Calculated properties

| crystal | space group | case | method | remark | result |
|---|---|---|---|---|---|
| fcc lanthanum | Fm-3m, No. 225 | (001) face, 5.1 Å thick film | PBEsol | - | density of states within about 0.2 eV of the Fermi level 2.556 states/eV per atom |
| Mg3Sn | - | (0001)-oriented slab, approx. thickness 13 Å, Cd instead of the outermost Mg | PBEsol | - | work function 4.0 eV |
| Sn4PbGeTe6 | C2/m, No. 12 | - | LDA | - | formation energy -0.2 eV per atom |
| cotunnite (PbCl2) | Pnma | Au substituting for Pb, 1 in 8 | PBEsol | - | substitution energy 3.6 eV |
| Au2AlSn | P-6m2, No. 187 | - | PBEsol | - | formation energy -0.2 eV per atom |
| beta-Ga2O3 | C2/m | (100) surface, 17.9 Å film | RPBE | doubtful: it includes the strain energy of another functional's geometry | surface energy 0.3 J/m² |
| NbVSn2O8 | Immm, No. 71 | - | SevenNet-0 (machine-learned potential) | doubtful: the cell and its end members may not have kept one structure | energy of mixing from VSn3O8 and Nb3VO8 in the Immm structure -43.17 meV/atom |
| Cd2MgHgS2Te2 | Cm, No. 8 | - | PET-OMat-S+D3(BJ) (machine-learned potential) | - | highest zone-centre vibration of the computed cell 298.8 cm⁻¹; energy of mixing from CdHgSTe and CdMgSTe in the P3m1 structure -12.35 meV/atom |
| WC-type niobium nitride | - | zirconium replacing niobium, on 1 of 18 sublattice sites | SevenNet-0 (machine-learned potential) | - | substitution energy -0.7 eV |
| TiGeSi2O8 | Immm | P substituting for O (next to 2 Si and 1 Ti), 1 in 24 | WC | - | net spin moment of the cell 1.033 μB; largest spin moment on one atom 0.633 μB |
| SiSn | P1 | neutral H interstitial, 32-atom cell, Si-rich | r2SCAN | doubtful: it includes the strain energy of another functional's geometry | formation energy 1.1 eV |
| Li2CdPb | Fm-3m, No. 225 | indium replacing cadmium, on 1 of 8 sublattice sites | PBEsol | - | lattice constant a 6.738 Å; mean distance from the doped site to its 8 nearest neighbours 2.936 Å; change in volume per atom 0.614 % |
| CdHgTe2 | Pmn21 | (100) surface, 6.9 Å film | PBEsol+D3 | - | ionization energy 5.2 eV |
| PbZnO2 | P21/m | (010) surface, 9.2 Å film | HSE06+D3(BJ) | doubtful: the cells may differ in a second way, such as a distortion that only some of them made, so their differences needn't come from the stated change | computed smallest direct gap 3.610 eV |
| Zr3Si | P42/n, No. 86 | (100) face, 10.9 Å thick film | r2SCAN | - | density of states within about 0.2 eV of the Fermi level 1.020 states/eV per atom |
| chalcopyrite silver gallium sulfide | I-42d, No. 122 | (110) face, 8.0 Å thick film | LDA | - | ionization energy 6.2 eV |
| L12 AgPd3 | - | - | EAM (force field) | - | shear modulus (Hill average) 42.96 GPa; Young's modulus (Hill average) 119.0 GPa; highest zone-centre vibration of the computed cell 205.6 cm⁻¹; energy of mixing from Ag and Pd in the Fm-3m structure 55.25 meV/atom; Poisson's ratio (Hill average) 0.385; longitudinal speed of sound in a polycrystal 4.425 km/s |
| CaAs2O6 | P-31m | - | MACE-MPA-0+D3(BJ) (machine-learned potential) | - | volume 12 Å³ per atom |
| TiAl | - | (110) film, about 8 Å thick ({100} on the underlying cubic axes) | PBE | - | computed band gap 0.0 eV |
| Sc2V | P-6m2, No. 187 | (11-20) face, 7.0 Å thick film | PBEsol | - | magnetic moment 0.6 μB per atom |
| hafnium germanate (HfGeO4) | I-4m2, No. 119 | (100) face, 7.7 Å thick film | PBE | - | surface energy 0.8 J/m² |
| MoTeSe | C2/m, No. 12 | - | LDA | doubtful | electron effective mass 0.58 electron masses |
| GST (Ge2Sb2Te5) | Cm, No. 8 | (010) face, 6.0 Å thick film | PBE+rVV10L | - | ionization energy 4.3 eV |
| ordered Ge1.5Si1.5N4 | P-6, No. 174 | - | r²SCAN+D3(BJ)-ATM | - | computed widest gap near the Fermi level 3.737 eV; computed gap between filled and empty levels 3.737 eV |